Simulation summary

| crystal | symmetry | case | theory | remark | specific surface energy [J m-2] |
|---|---|---|---|---|---|
| (100)-oriented intermetallic Ti2Ru surface | I4/mmm, No. 139 | 6.1 Å slab | PET-OMat-S (machine-learned potential) | - | 2.40 |
| Cu2ZnCl4 (copper zinc chloride) | I-42m, No. 121 | (101) facet, 14.2 Å slab | PET-OMat-S (machine-learned potential) | - | 0.07 |
| KAgF6 | R-3m | (11-20) surface, 3.8 Å film | SevenNet-l3i5+D3(BJ) (machine-learned potential) | - | 0.18 |
| ZrTiAs2 | R3m | (11-20) surface, 3.7 Å film | PBEsol | - | 1.39 |
| Rb2WF4Cl2 | C2/m | (010) surface, 12.3 Å film | r2SCAN | - | 0.32 |
| Hf4NbN5 (hafnium niobium nitride) | I4/m, No. 87 | (001) facet, 9.0 Å slab | GAM | doubtful: it includes the strain energy of another functional's geometry | 1.15 |
| RbMgSb (rubidium magnesium antimonide) | P4/nmm, No. 129 | (100) facet, 21.8 Å slab | TM | doubtful: it includes the strain energy of another functional's geometry | 0.50 |
| (110)-oriented intermetallic TiRuPtAl surface | P4mm, No. 99 | 8.9 Å slab | r²SCAN+D3(BJ) | - | 2.12 |
| CaLaSe2 | I41/amd | (001) surface, 11.9 Å film | PET-OMAD-S (machine-learned potential) | - | 0.43 |
| Pb4Se3Te | P21/m | (100) surface, 10.1 Å film | r2SCAN | doubtful: the cells may differ in a second way, such as a distortion that only some of them made, so their differences needn't come from the stated change | 0.32 |
| (110)-oriented intermetallic BaLa8Ir4 surface | C2/m, No. 12 | 8.2 Å slab | MACE-MPA-0 (machine-learned potential) | - | 0.62 |
| In3Al2PSb4 | R3m | (11-20) surface, 4.4 Å film | r2SCAN | - | 0.43 |